First-principles data

Crystal  Space group  Case  Functional  Remark  Classical electron capture barrier at charge +1 from the configuration coordinate diagram [eV]  Eb (Marcus), electron capture, q = +1 [eV]  Classical activation energy for hole capture at charge 0, from the CC diagram [eV]  Activation barrier for capture of a hole at charge 0, Marcus model [eV]
indium gallium zinc oxide  P2/m  pair made of a Li atom occupying a Zn lattice site and an Al atom occupying a Ga lattice site, no cation disorder, net spin moment per supercell 2 μB in charge state +1 and 1 μB in charge state 0  DD-r2SCAN  the pair isn't bound at some charges; from an extrapolated curve; such barriers missed their lab check, and real ones can be far lower  0.61  0.84  0.01  0.02